| Compound | Theory | Remark | Result |
|---|---|---|---|
| Im-3m Nb(110) on Cmcm Nb2B3(010) | r2SCAN+rVV10 | - | interface separation energy 4.18 J m⁻²; minimum interfacial distance 2.70 Å; contact potential difference Φ(Nb) − Φ(Nb2B3) 0.511 eV |
| In(101) [I4/mmm]/W(110) [Pm-3n], fit 3 | r2SCAN+rVV10 | - | interface separation energy 3.19 J m⁻²; minimum interfacial distance 2.80 Å; contact potential difference Φ(In) − Φ(W) -0.831 eV |
| WN(10-10) [P-6m2]/TaN(10-10) [P-6m2], fit 2 | r2SCAN+rVV10 | - | interface separation energy 3.56 J m⁻²; minimum interfacial distance 2.14 Å; contact potential difference Φ(WN) − Φ(TaN) -0.455 eV |
| Rh(001)/Sr-terminated SrZrO3(010) | r2SCAN+rVV10 | this method failed a lab check: a work of adhesion's change between two substrates | work of interfacial separation per unit area 1.37 J m⁻²; adhesion work (no more than twice the surface energy of the metal) 1.37 J m⁻²; Young–Dupré contact angle 124 deg |